Calculated properties

r2SCAN+rVV10 on rescaled rev-vdW-DF2 geometries predicts that inward diffusive transport of H at the mixed Co–Si termination of CoSi2(110) (weakest-bound of 8 H adatoms per supercell (9.9 atoms/nm²), from its preferred subsurface site in the top 2.15 Å to its preferred site 2.15 to 4.3 Å below the surface, others still adsorbed) (remark: not checked against measurements) has an overall classical barrier height (ZPE excluded) of 0.23 eV.

HSE06-D3(BJ)//r2SCAN+rVV10 with a CCSD(T) cluster correction gives the reaction O-H* + AlMe3 → O-AlMe2* + CH4 (first ligand exchange) on α-cristobalite SiO2(101) with 2.4 OSiMe3 and 2.4 OH per nm² (1.63 nm² cell) (remark: r2SCAN+rVV10 missed its lab check on barriers; includes a rearrangement after desorption) an overall energy barrier including desorption (largest rise from any state to a subsequent one) of 0.67 eV.

r2SCAN+rVV10 on rescaled rev-vdW-DF2 geometries predicts that the outward F diffusion step at the Ti5Si3(0001) surface terminated by Si and Ti (from the preferred subsurface site in the top 2.15 Å to the preferred adsorption site, at 2.1 F atoms per nm²) (remark: not checked against measurements; the slab may have a lower magnetic state; not fully relaxed) has an overall classical barrier height (ZPE excluded) of 0.56 eV.

rev-vdW-DF2//r2SCAN+rVV10 gives the etch step *Hf + *OH + HF(g) + HF(g) → *Hf-F + HF(g) + H2O(g) (HF turning OH into H2O, with a second HF as the proton's relay) on amorphous HfO2 surface with 6.7 OH nm⁻² (lateral cell area of 1.19 nm²) (remark: not checked against measurements; a better way to the gas may need less; no saddle was found; one patch of a glass that a learned potential made; the barrier from the intact adsorbed state is unknown) an overall barrier including desorption (largest rise from any state to a later one) of 1.80 eV.

HSE06-D3(BJ)//r2SCAN+rVV10 predicts that the ligand transfer F* + CH3COCl → Cl* + CH3COF, which hands Cl to a top Al atom (originally bonded to 3 O and 3 F) on (0001) surface of fluorinated α-Al2O3, 15.3 F atoms/nm² (lateral cell area of 1.37 nm²) (remark: r2SCAN+rVV10 missed its lab check on barriers; a higher saddle may lie on the way; a surface atom is also pulled from its site; the product has a lower form; the products lie above the transition state; the saddle covers only part of the step) has an overall barrier including desorption (largest rise from any state to a later one) of 2.87 eV.

RPBE on rescaled rev-vdW-DF2 geometries gives B migration toward the interior of θ-CuAl2 at its Al-terminated (001) surface (B areal density 1.4 nm⁻², from the energetically preferred site in the top 2.15 Å to that 2.15–5 Å below the surface) (remark: not checked against measurements) an overall classical barrier height (ZPE excluded) of 0.33 eV.

RPBE//r2SCAN+rVV10 gives the reaction O-H* + SnMe(NMe2)3 → O-SnMe(NMe2)2* + HNMe2 (first ligand exchange) on hydroxylated β-Ga2O3(010) with 5.8 terminal and 5.8 bridging OH/nm² (1.37 nm² slab cell) (remark: r2SCAN+rVV10 missed its lab check on barriers; a barrierless path may exist; the path ends above the lowest product, and the step's own rise may be far lower) an overall energy barrier including desorption (largest rise from any state to a later one) of 1.57 eV.